Calculated properties

In2Al3As4Sb in R3m | PET-OMat-S (machine-learned potential) | average volume per atom 27 Å3/atom
Pd2AgSn2 in P3m1 | PET-OMat-S (machine-learned potential) | arithmetic mean of the Voigt and Reuss shear moduli 25.95 GPa | VRH-averaged elastic modulus E 71.44 GPa | C11 135.3 GPa | C12 86.43 GPa | C13 70.18 GPa | C33 143.4 GPa
trigonal ZnCd₂Se₂Te(11-20) slab in P3m1, no. 156, slab thickness = 4.4 Å | r²SCAN | avg. NN distance r_NN 2.517 Å | distance between the top and bottom atomic planes of the slab 2.623 Å | shortest interatomic contact 2.394 Å
cubic BaZrO₃ in Pm-3m, no. 221, substitutional Ni on the Zr site (Ni_Zr), sublattice concentration 1/7 | LDA | lattice parameter a 4.106 Å | average distance from the impurity site to the 6 nearest atoms 1.924 Å | relative change in mean atomic volume -3.932 %
cubic intermetallic PdRu₃(111) slab in Pm-3m, no. 221, slab thickness = 13.1 Å | GGA-PBE | vacuum work function 5.0 eV
wurtzite SnC in P6₃mc, no. 186 | GGA-PBE | lattice parameter a 3.585 Å | length of lattice vector c 5.869 Å
cubic indium arsenide (InAs) in Pa-3, no. 205, (001) face, slab thickness = 3.8 Å | HSE03 | E_vac − E_CBM 3.4 eV; vs measured: InAs (cubic, F-43m): electron affinity 4.9 eV
Si2GeC in Pm | GGA-PBEsol | electronic DOS in a window of about ±0.4 eV centered on the Fermi energy 0.082 states/eV per atom